Mg2RhZn (space group Cmcm), (001) surface, ending in Mg2Rh over Zn by DFT (r2SCAN) → work function 3.93 eV
dipalladium silicide (Pd2Si) (space group Pnma, #62), (210) surface plane, terminated by Si over Pd by DFT (r2SCAN) → work function 5.06 eV; vs measured: Pd2Si (P-62m): work function 5.1 eV
(100)-oriented SrPdGe2Si surface (space group I4mm, #107), terminated by SrPdGe2Si over SrPdGe2Si by DFT (r2SCAN) → work function 3.80 eV
(111)-oriented Bi3TiO7 surface (space group C222_1, #20), terminated by O over O and Bi2O by DFT (r2SCAN) → work function 6.00 eV
(10-10)-oriented TmMgGa surface (space group P-62m, #189), terminated by Mg over Ga by DFT (r2SCAN) → work function 3.95 eV
(112)-oriented AgTe2Se surface (space group I4mm, #107), terminated by TeSe over AgTe by r2SCAN+rVV10 → work function 4.41 eV
(110)-oriented rock-salt zirconium(IV) carbide surface, terminated by ZrC over ZrC by DFT (r2SCAN) → work function 3.36 eV; vs measured: ZrC (Fm-3m): work function 3.8 eV
LaPt4Ge12 (space group Im-3), (211) surface, ending in Ge over Ge and Ge by DFT (r2SCAN) → work function 4.69 eV
(010)-oriented Sr2PdAuIn4 surface (space group Amm2, #38), terminated by Sr2PdAuIn4 over Sr2PdAuIn4 by DFT (r2SCAN) → work function 3.58 eV
(010)-oriented SrMg4Ga2 surface (space group Cmmm, #65), terminated by 2 Mg over Ga by DFT (r2SCAN) → work function 3.54 eV
(11-21)-oriented TmRhSn surface (space group P-62m, #189), terminated by 2 Rh over 2 Tm by DFT (r2SCAN) → work function 3.90 eV
(110)-oriented stannite Cu2HgSnSe4 surface (space group I-42m, #121), terminated by HgSnSe2 over Cu2Se2 by DFT (r2SCAN) → work function 5.22 eV
(111)-oriented LuNi2O4 surface (space group Fd-3m, #227), terminated by a half layer of O over Lu by DFT (r2SCAN) → work function 5.17 eV
(110)-oriented BaPdAs2 surface (space group Cmcm, #63), terminated by Ba over As by DFT (r2SCAN) → work function 2.48 eV
(100)-oriented Ta3Si2 surface (space group P4/mbm, #127), terminated by a half layer of Ta over Si by DFT (r2SCAN) → work function 3.92 eV
(111)-oriented Heusler Ru2CrGe surface, terminated by Ru over Cr by DFT (r2SCAN) → work function 4.46 eV
(10-11)-oriented Ba6PdCu surface (space group P-31c, #163), terminated by Ba over Ba, Ba, Cu and Pd by DFT (r2SCAN) → work function 2.32 eV
Fe3NiAl4 (space group P4/mmm), (104) surface, ending in Fe3NiAl4 over Fe3NiAl4 by DFT (r2SCAN) → work function 4.71 eV
(11-21)-oriented YAgSi surface (space group P-62m, #189), terminated by 2 Si over 2 Y by DFT (r2SCAN) → work function 3.96 eV
(100)-oriented NiPtSi2 surface (space group P2_1/m, #11), terminated by a half layer of Si over 2 Pt by DFT (r2SCAN) → work function 5.03 eV
(100)-oriented L12 VPd3 surface, terminated by VPd over 2 Pd by DFT (r2SCAN) → work function 4.41 eV
tricobalt boride (Co3B) (space group Pnma, #62), (010) surface plane, terminated by Co over Co by DFT (r2SCAN) → work function 4.58 eV
(101)-oriented ZrIn3 surface (space group I4/mmm, #139), terminated by In over Zr by DFT (r2SCAN) → work function 4.10 eV
(103)-oriented Sc4BBi2 surface (space group I4/mmm, #139), terminated by a half layer of Sc over Sc and Bi by DFT (r2SCAN) → work function 2.95 eV